First-principles data

According to ωB97M-V without VV10//ωB97X-D3(BJ), gaseous TaClBr (name: bromochlorotantalum) (remark: not checked against measurements; a ground state's spin is unsure) has a rotationally averaged electronic polarisability in the static limit of 12.2 Å³.